Q: What does r2SCAN+rVV10 give for a single Co adatom on Cu(100) with Pd in a quarter of its top layer (remark: the added element's arrangement is assumed)?
A: The shortest adatom–Cu bond length at the saddle point of the hop with the lowest activation energy is 2.30 Å, the h_TS of the easiest hop (zero at the clean surface's outermost atom) is 1.82 Å, the Bader partial charge at the lowest-barrier hop's transition state is 0.25 e and the adatom spin moment magnitude (Hirshfeld) at the lowest-barrier hopping saddle point is 2.22 Bohr magnetons.